Simulation summary

## VFe2Pt9 (P4/mmm)
r2SCAN+rVV10 results
average DOS within approximately ±0.4 eV of the Fermi level: 0.782 states/eV per atom
near-E_F spin polarization: -5.66 %
maximum site-projected spin moment: 3.636 μB